First-principles data

Compound; Space group; System; Method; Remark; Result
ThSiTe; I4/mmm; -; rev-vdW-DF2; -; density of states N(E) averaged over approximately EF ± 0.4 eV 0.284 states/eV per atom
Zr3O; P6322, No. 182; -; PBE; -; density of states N(E) averaged over approximately EF ± 0.4 eV 0.681 states/eV per atom
CuNiInSb; Pm, No. 6; SL with (m, n) = (1, 1); r2SCAN; -; density of states N(E) averaged over approximately EF ± 0.4 eV 0.417 states/eV per atom
Fe2PdPtNi4; Pm, No. 6; SL with (m, n) = (2, 2); PBEsol; -; "density of states N(E) averaged over approximately EF ± 0.4 eV 0.953 states/eV per atom; spin polarization P close to the Fermi level -56.24 %; max. atomic spin moment ms 3.016 Bohr magnetons"
Mg2CdAsP; P-4m2; 2 + 2 superlattice; PBEsol; doubtful: differences from other cells or methods may come from unequal k-meshes, smearings or other settings; density of states N(E) averaged over approximately EF ± 0.4 eV 0.136 states/eV per atom
SnPbGeSi; P-4m2, No. 115; SL with (m, n) = (4, 4); SCAN; doubtful: the k-mesh, or the interpolation on it, may be too coarse; density of states N(E) averaged over approximately EF ± 0.4 eV 0.081 states/eV per atom
Zr2TaNbC2N2; Pc, No. 7; SL with (m, n) = (2, 2); PBEsol; -; density of states N(E) averaged over approximately EF ± 0.4 eV 0.313 states/eV per atom
CoNiSi4; P4/nmm; 2 + 2 superlattice; LDA; -; density of states N(E) averaged over approximately EF ± 0.4 eV 0.194 states/eV per atom
Co2Pt3PdNi2; Pmm2, No. 25; -; r2SCAN; -; "density of states N(E) averaged over approximately EF ± 0.4 eV 0.941 states/eV per atom; spin polarization P close to the Fermi level -61.27 %; max. atomic spin moment ms 2.236 Bohr magnetons"
Fe2Co2PdPtNi2; Pmmm, No. 47; SL with (m, n) = (1, 1); revTPSS; -; "density of states N(E) averaged over approximately EF ± 0.4 eV 0.656 states/eV per atom; spin polarization P close to the Fermi level -45.67 %; max. atomic spin moment ms 2.913 Bohr magnetons"
Zr4H7O; P-43m, No. 215; -; PBE; doubtful; density of states N(E) averaged over approximately EF ± 0.4 eV 0.297 states/eV per atom
Sc2TaNbRu2Fe2; Pma2, No. 28; SL with (m, n) = (2, 2); LDA; -; density of states N(E) averaged over approximately EF ± 0.4 eV 0.488 states/eV per atom
LiAu3; P63/mmc; -; RPBE; -; density of states N(E) averaged over approximately EF ± 0.4 eV 0.221 states/eV per atom
TiVGe2Si2; P2, No. 3; SL with (m, n) = (2, 2); PBE; -; density of states N(E) averaged over approximately EF ± 0.4 eV 0.424 states/eV per atom
HfZrCoP; Pm; 1 + 1 superlattice; r2SCAN; -; density of states N(E) averaged over approximately EF ± 0.4 eV 0.716 states/eV per atom
TaSnC2; P3m1; 4 + 4 superlattice; WC; -; density of states N(E) averaged over approximately EF ± 0.4 eV 0.252 states/eV per atom
HfZrNbN3; P3m1, No. 156; -; PBEsol; -; density of states N(E) averaged over approximately EF ± 0.4 eV 0.354 states/eV per atom
ThBi3; Pm-3m, No. 221; -; LDA (VWN); -; density of states N(E) averaged over approximately EF ± 0.4 eV 0.532 states/eV per atom
Mg2SeSO2; R3m, No. 160; SL with (m, n) = (2, 2); PBEsol; -; density of states N(E) averaged over approximately EF ± 0.4 eV 0.294 states/eV per atom
SbNbCS; Imm2, No. 44; -; PBEsol; -; density of states N(E) averaged over approximately EF ± 0.4 eV 0.337 states/eV per atom
Li2Mg2BiAs; P21/m, No. 11; SL with (m, n) = (4, 4); LDA; -; density of states N(E) averaged over approximately EF ± 0.4 eV 0.134 states/eV per atom
BaSrNbTiO6; P4mm; 1 + 1 superlattice; LDA (VWN); -; density of states N(E) averaged over approximately EF ± 0.4 eV 0.196 states/eV per atom
MnCoPt2Pd2Ni2; Pmmm, No. 47; SL with (m, n) = (1, 1); vdW-DF2; -; "density of states N(E) averaged over approximately EF ± 0.4 eV 1.062 states/eV per atom; spin polarization P close to the Fermi level -42.53 %; max. atomic spin moment ms 3.739 Bohr magnetons"
PtAu; P4/mmm; 1 + 1 superlattice; WC; doubtful; density of states N(E) averaged over approximately EF ± 0.4 eV 0.816 states/eV per atom
AgCu3Ni2AlSn; Pmm2, No. 25; SL with (m, n) = (1, 1); r²SCAN+rVV10; -; density of states N(E) averaged over approximately EF ± 0.4 eV 0.447 states/eV per atom
MoWGe2Si2; Amm2, No. 38; SL with (m, n) = (1, 1); PBE; -; density of states N(E) averaged over approximately EF ± 0.4 eV 0.180 states/eV per atom
TaMoSe2S2; P-6m2; 2 + 2 superlattice; SCAN; doubtful; density of states N(E) averaged over approximately EF ± 0.4 eV 0.330 states/eV per atom
cadmium oxide; Fm-3m, No. 225; -; PBEsol; doubtful: the average over energy may be far from the value at the Fermi level itself, and can even change the other way; density of states N(E) averaged over approximately EF ± 0.4 eV 0.046 states/eV per atom
HfZrTaNbSe8; P2/m, No. 10; SL with (m, n) = (1, 1); r²SCAN+D3(BJ); -; density of states N(E) averaged over approximately EF ± 0.4 eV 0.411 states/eV per atom
MoVS2TeSe; P3m1, No. 156; SL with (m, n) = (2, 2); LAK; -; "density of states N(E) averaged over approximately EF ± 0.4 eV 0.212 states/eV per atom; spin polarization P close to the Fermi level -32.53 %; max. atomic spin moment ms 1.015 Bohr magnetons"
La3Sc; Imm2, No. 44; -; r2SCAN; -; density of states N(E) averaged over approximately EF ± 0.4 eV 1.592 states/eV per atom
HfSTe; C2/m, No. 12; -; rev-vdW-DF2; -; density of states N(E) averaged over approximately EF ± 0.4 eV 0.184 states/eV per atom